Simulation summary

Compound & Case & Theory & Remark & net charge on the attacked C by Bader partitioning [e] & Bader charge of the double bond's other C [e] & Bader charge on the O atom of the molecule [e] & Atoms-in-molecules (AIM) net charge of the transferred hydrogen [e] \\
\hline
amorphous C$_{96}$H$_{54}$ (a-C:H, [H] = 36 at.%) & reaction C=C + H2O → C(OH)-CH of one molecule with one C=C bond, at one 1.33 Å bond picked as typical, with the attacked C bonded to 3 C, and the double bond's other C to 3 C at angles of 108° and 125° to the bond, at the transition state & r²SCAN+rVV10 & the glass is a bond-switching model; the highest of 2 saddles & 0.02 & -0.03 & -1.15 & 0.14 \\